{"formula": "PCl2–N(SiMe3)2 bond cleavage in gaseous PCl2[N(SiMe3)2], releasing N(SiMe3)2", "case": "hmds: bis(trimethylsilyl)amido", "xc": "ωB97M-V//ωB97X-D3(BJ)", "remark": "not checked against measurements", "bond dissociation energy (BDE) at 0 K [eV]": 3.72}
{"formula": "gas-phase dissociation Ni(CO)3(NCMe) → Ni(CO)2(NCMe) + CO", "case": "NCMe: acetonitrile", "xc": "B2GP-PLYP-D3(BJ)//ωB97X-D3(BJ)", "remark": "not checked against measurements", "bond dissociation energy (BDE) at 0 K [eV]": 1.73}
{"formula": "the gas-phase dissociation SbCl3(OMe2) → SbCl3 + Me2O", "xc": "PBE0-D3(BJ)//ωB97X-D3(BJ)", "remark": "not checked against measurements", "bond dissociation energy (BDE) at 0 K [eV]": 0.38}
{"formula": "gas-phase dissociation CoCp(thf) → Co(thf) + Cp", "case": "thf: tetrahydrofuran", "xc": "r2SCAN-D4//ωB97X-D3(BJ)", "remark": "not checked against measurements", "bond dissociation energy (BDE) at 0 K [eV]": 3.44}
{"formula": "gas-phase dissociation SbMe2(NEt2) → SbMe2 + NEt2", "xc": "CCSD(T)//ωB97X-D3(BJ)", "remark": "not checked against measurements", "bond dissociation energy (BDE) at 0 K [eV]": 2.27}
{"formula": "cleavage of the PCl(NiPr2)–Cl bond in gas-phase PCl2(NiPr2)", "xc": "PBE0-D3(BJ)//ωB97X-D3(BJ)", "remark": "not checked against measurements", "bond dissociation energy (BDE) at 0 K [eV]": 3.48}
{"formula": "gas-phase dissociation Zr(NMe2)3(OSiH3) → Zr(NMe2)2(OSiH3) + NMe2", "xc": "PBE0-D3(BJ)//ωB97X-D3(BJ)", "remark": "not checked against measurements", "bond dissociation energy (BDE) at 0 K [eV]": 3.64}
{"formula": "gas-phase dissociation BH(iPr)2 → B(iPr)2 + H", "xc": "r2SCAN-D4//ωB97X-D3(BJ)", "remark": "not checked against measurements", "bond dissociation energy (BDE) at 0 K [eV]": 4.21}
{"formula": "gas-phase dissociation Cr(C2Me2)(CO)4 → Cr(C2Me2)(CO)3 + CO", "case": "C2Me2: 2-butyne", "xc": "B2GP-PLYP-D3(BJ)//ωB97X-D3(BJ)", "remark": "not checked against measurements; a ground state's spin is unsure", "bond dissociation energy (BDE) at 0 K [eV]": 2.14}
{"formula": "gas-phase dissociation AcOnBu → CH3CH2CH2CHOC(O)CH3 + H", "case": "parent molecule: butyl acetate", "xc": "CCSD(T)//ωB97X-D3(BJ)", "remark": "not checked against measurements", "bond dissociation energy (BDE) at 0 K [eV]": 4.17}
{"formula": "gas-phase dissociation LaEt2(OH) → LaEt(OH) + C2H5", "xc": "B2GP-PLYP-D3(BJ)//ωB97X-D3(BJ)", "remark": "not checked against measurements", "bond dissociation energy (BDE) at 0 K [eV]": 2.51}
{"formula": "reaction ZrCl4(C2H4)(g) → ZrCl4(g) + C2H4(g)", "xc": "CCSD(T)//ωB97X-D3(BJ)", "remark": "not checked against measurements", "bond dissociation energy (BDE) at 0 K [eV]": 0.19}
{"formula": "cleavage of the ScCl3–pyridine dative bond in gas-phase ScCl3(py), giving ScCl3 + pyridine", "case": "py: pyridine", "xc": "PBE0-D3(BJ)//ωB97X-D3(BJ)", "remark": "not checked against measurements", "bond dissociation energy (BDE) at 0 K [eV]": 1.72}
{"formula": "the gas-phase dissociation Se(NH2)(NHtBu) → Se(NH2) + NHtBu", "xc": "CCSD(T)//ωB97X-D3(BJ)", "remark": "not checked against measurements", "bond dissociation energy (BDE) at 0 K [eV]": 2.24}
{"formula": "reaction Ni(CO)3(PH3)(g) → Ni(CO)3(g) + PH3(g)", "xc": "CCSD(T)//ωB97X-D3(BJ)", "remark": "not checked against measurements; some of this molecule's thresholds have a large triples correction", "bond dissociation energy (BDE) at 0 K [eV]": 1.13}
{"formula": "gas-phase dissociation MnCp(CO)2(PH3) → Mn(CO)2(PH3) + Cp", "xc": "B2GP-PLYP-D3(BJ)//ωB97X-D3(BJ)", "remark": "not checked against measurements; the double hybrid and the other functionals disagree; spin-contaminated", "bond dissociation energy (BDE) at 0 K [eV]": 6.57}
{"formula": "gas-phase dissociation CoCp(py) → CoCp + pyridine", "case": "py: pyridine", "xc": "r2SCAN-D4//ωB97X-D3(BJ)", "remark": "not checked against measurements", "bond dissociation energy (BDE) at 0 K [eV]": 1.82}
{"formula": "gas-phase dissociation YCl2(OtBu) → YCl(OtBu) + Cl", "xc": "ωB97M-V//ωB97X-D3(BJ)", "remark": "not checked against measurements", "bond dissociation energy (BDE) at 0 K [eV]": 5.37}
{"formula": "gas-phase dissociation AlMe2(Me-amd) → AlMe(Me-amd) + CH3", "case": "Me-amd: N,N'-dimethylacetamidinato", "xc": "CCSD(T)//ωB97X-D3(BJ)", "remark": "not checked against measurements", "bond dissociation energy (BDE) at 0 K [eV]": 3.64}
{"formula": "the gas-phase dissociation Hf(NMe2)3(NSi2H6) → Hf(NMe2)3 + NSi2H6", "xc": "ωB97M-V//ωB97X-D3(BJ)", "remark": "not checked against measurements", "bond dissociation energy (BDE) at 0 K [eV]": 5.20}
{"formula": "gas-phase dissociation WCl5(NMe3) → WCl5 + NMe3", "xc": "r2SCAN-D4//ωB97X-D3(BJ)", "remark": "not checked against measurements", "bond dissociation energy (BDE) at 0 K [eV]": 1.00}
{"formula": "gas-phase dissociation FeCpEt(CO)2 → FeEt(CO)2 + Cp", "xc": "PBE0-D3(BJ)//ωB97X-D3(BJ)", "remark": "not checked against measurements", "bond dissociation energy (BDE) at 0 K [eV]": 3.02}
{"formula": "gas-phase dissociation Co(vtms)(CO)(NO) → Co(CO)(NO) + SiMe3(vinyl)", "case": "vtms: vinyltrimethylsilane", "xc": "PBE0-D3(BJ)//ωB97X-D3(BJ)", "remark": "not checked against measurements", "bond dissociation energy (BDE) at 0 K [eV]": 1.59}
{"formula": "gas-phase dissociation NbCl5(NCMe) → NbCl5 + MeCN", "case": "NCMe: acetonitrile", "xc": "B2GP-PLYP-D3(BJ)//ωB97X-D3(BJ)", "remark": "not checked against measurements", "bond dissociation energy (BDE) at 0 K [eV]": 0.82}